HSE predicts that Mo₃Cu (space group Pm3̄n, cubic) (fixed Mo₃Pt cell) has a calculated band gap of 0.00 eV.